Computed values

crystal & symmetry & functional & DOS(EF) [per eV per atom] \\
\hline
MgPtAl4 & Cmcm & r²SCAN & 0.28 \\
Au3In4 & C2/m & r²SCAN & 0.36 \\
LiZn₁₃ & Fm3̄c & r²SCAN & 0.10 \\
Ti₂Rh₂Zn & Immm & r²SCAN & 0.73 \\
Y₆Fe₂Cu & Immm & r²SCAN & 0.99 \\
ScCoGe₃ & Cmmm & r²SCAN & 0.50 \\
FeSbTe & Pmn2₁ & r²SCAN & 0.13 \\
YAgSi & P6̄2m & r²SCAN & 0.13 \\
Ti₄Al₂ON & P3̄m1 & r²SCAN & 0.61 \\
Zr₃Zn₂Ga & Cmmm & r²SCAN & 0.61 \\
Hf2FeAu & P4/mmm & r²SCAN & 0.60 \\
ScAg₂Si₂ & I4/mmm & r²SCAN & 0.24 \\
Ta2NbRu & Fm-3m & r²SCAN & 0.59 \\
TiVRh₆ & P4/mmm & r²SCAN & 0.58 \\
CaCoIn₆ & P4/mmm & r²SCAN & 0.46 \\
Mg₃Ir₈B₆ & Fmmm & r²SCAN & 0.16 \\
Mg₆Zn₂Al & Immm & r²SCAN & 0.34 \\
Hf₃Se & I4̄ & r²SCAN & 0.61 \\
ScNi2Sn & P63/mmc & r²SCAN & 0.33 \\
La₂CuAu₃Ga₄ & P4̄m2 & r²SCAN & 0.54 \\
CoNi & Pnma & r²SCAN & 0.66 \\
Ba₄GeBi & C2/c & r²SCAN & 0.45 \\
BaPd₂InSb & P4/nmm & r2SCAN+rVV10 & 0.35 \\
Pd₅TeSe₁₂ & C2/m & r2SCAN+rVV10 & 0.16 \\